{"compound": "orthorhombic SrTiPt2", "space_group": "Cmmm, No. 65", "method": "AM05", "electronic density of states near the Fermi level (within about 0.4 eV) [states/eV per atom]": 0.677}
{"compound": "orthorhombic Pt4AgTi5", "space_group": "Pmmm, No. 47", "method": "HSE06", "electronic density of states near the Fermi level (within about 0.4 eV) [states/eV per atom]": 0.691}
{"compound": "orthorhombic Ta5W", "space_group": "Cmmm, No. 65", "method": "PBEsol", "electronic density of states near the Fermi level (within about 0.4 eV) [states/eV per atom]": 1.107, "highest Γ-point phonon frequency of the simulation cell [cm⁻¹]": 181.2}
{"compound": "SrCu2O3", "space_group": "Pmmn", "system": "-1% uniaxial strain along [001]", "method": "r²SCAN", "electronic density of states near the Fermi level (within about 0.4 eV) [states/eV per atom]": 0.297, "total energy per atom referenced to zero strain [meV per atom]": 0.440, "uniaxial stress (tension positive) [GPa]": -1.039}
{"compound": "Ti10CdIn", "space_group": "C2/m", "system": "-3% uniaxial strain along [100]", "method": "PBEsol", "electronic density of states near the Fermi level (within about 0.4 eV) [states/eV per atom]": 1.338, "total energy per atom referenced to zero strain [meV per atom]": 2.655, "uniaxial stress (tension positive) [GPa]": -1.427}
{"compound": "tetragonal ZrNbAl", "space_group": "I4/mmm, No. 139", "method": "mBEEF", "electronic density of states near the Fermi level (within about 0.4 eV) [states/eV per atom]": 0.806}
{"compound": "orthorhombic ZrNbB4", "space_group": "Pmmm, No. 47", "system": "1 + 1 superlattice", "method": "HISS+SOC", "electronic density of states near the Fermi level (within about 0.4 eV) [states/eV per atom]": 0.214}
{"compound": "trigonal Ti2CB", "space_group": "P-3m1, No. 164", "method": "PBEsol", "electronic density of states near the Fermi level (within about 0.4 eV) [states/eV per atom]": 0.368, "G_Hill [GPa]": 143.5, "Young's modulus (Voigt–Reuss–Hill average) [GPa]": 353.8, "single-crystal elastic constant C11 [GPa]": 413.4, "single-crystal elastic constant C12 [GPa]": 114.8, "single-crystal elastic constant C13 [GPa]": 142.8}
{"compound": "tetragonal Cd4Cu4As3P", "space_group": "I4mm, No. 107", "system": "on the lattice of Mg4Cu4As3P", "method": "HSE06", "electronic density of states near the Fermi level (within about 0.4 eV) [states/eV per atom]": 0.181}
{"compound": "Zr4TiVN6", "space_group": "P3m1", "method": "PBEsol", "electronic density of states near the Fermi level (within about 0.4 eV) [states/eV per atom]": 0.443, "G_Hill [GPa]": 160.3, "Young's modulus (Voigt–Reuss–Hill average) [GPa]": 403.4, "single-crystal elastic constant C11 [GPa]": 470.8, "single-crystal elastic constant C12 [GPa]": 161.6, "single-crystal elastic constant C13 [GPa]": 196.6}
{"compound": "monoclinic Hf5ZrGa3O3", "space_group": "Cm, No. 8", "method": "PBEsol", "electronic density of states near the Fermi level (within about 0.4 eV) [states/eV per atom]": 0.617, "highest Γ-point phonon frequency of the simulation cell [cm⁻¹]": 460.1, "mixing enthalpy with respect to R3m Hf2GaO and R3m Zr2GaO [meV per atom]": -2.095}
{"compound": "monoclinic NbSe2", "space_group": "C2/m, No. 12", "method": "rev-vdW-DF2", "electronic density of states near the Fermi level (within about 0.4 eV) [states/eV per atom]": 0.557}